Simulation summary

r²SCAN run on Rh (Fm-3m), C trapped at a vacancy, C next to 5 Rh finished: d_min(C-Rh) = 1.97 Å, C–vacancy distance (vacancy on the nearest ideal Rh site) = 1.85 Å